fluorinated monoclinic HfO<sub>2</sub>(001) with a bridging F coverage of 7.6 per nm², in which 2.8 O per nm² have been replaced by 2 F each, reaction O(surface) + 2 HF(g) → 2 F(surface) + H2O(g), 1.05 nm² slab cell; r²SCAN+rVV10 (remark: not checked against measurements; a rebuilt layer, which a real surface needn't reach; the starting surface has a lower form); mean reaction energy (from zero up to this coverage) -1.90 eV; mean reaction energy (from 1.9 per nm² up to this coverage) -1.74 eV
InP(110) slab, initially bare, with O surface coverage of 12.2 atoms per square nanometre, reaction 1/2 O2(g) → O(surface), 1.47 nm² slab cell; HSE06//r²SCAN+rVV10 (remark: r2SCAN+rVV10 missed its lab check on metals; a rebuilt layer, which a real surface needn't reach); mean reaction energy (from zero up to this coverage) -2.95 eV; mean reaction energy (from 8.2 per nm² up to this coverage) -2.96 eV